Formula & Theory & Remark & Segregation energy from its most stable site in bulk Ru (negative if bound) [eV] \\
\hline
boron diffusion along the (20-21)[1-210] symmetric tilt grain boundary in hexagonal close-packed ruthenium & PBEsol & the same calculation in r2SCAN missed its lab check & -1.64 \\